Calculated properties

The band of the antisymmetric B-Cl stretch of Cl bonded to B (one mode per cell) at the reacting site after the step Si-H* + BCl3 → Si-BCl2* + HCl on Si(100)-(2×1):H with one H bonded to each Si of every dimer (computational cell 1.2 nm² in area) was studied in rev-vdW-DF2 (remark: the product may have lower forms), where its average length of the bonds undergoing the stretching vibration equals 1.757 Å.
Within rev-vdW-DF2, the band of the Si-O stretch of OH bonded to Si (mixed with the motion of the slab's own bonds; the lower in wavenumber of 2 such; one mode per cell) at the reacting site before the step O-H* + O-SiMe2(NMe2)* → (O)2SiMe2* + HNMe2 (earlier: SiMe2(NMe2)2 binds at O-H and loses NMe2 as HNMe2) on amorphous SiO2 with 4.1 OH per nm² (1.5 nm² cell) (remark: one small patch, and a learned potential made the glass) is found to have an average length of the bonds undergoing the stretching vibration of 1.643 Å.
Within r2SCAN+rVV10, the band of the antisymmetric C-H stretch of CH3 bonded to N (the lower in wavenumber of 2 such; 2 modes per cell) at the reacting site after the step N-H* + Hf(NEtMe)4 → N-Hf(NEtMe)3* + HNEtMe on β-Si₃N₄(0001) covered with NH₂ (6.0 nm⁻²) and NH (6.0 nm⁻²) (computational cell 1.5 nm² in area) (remark: the product may have lower forms) is found to have an average length of the bonds undergoing the stretching vibration of 1.102 Å and a k∥ (Cartesian, interatomic, along the bond) of 27.0 eV/Å².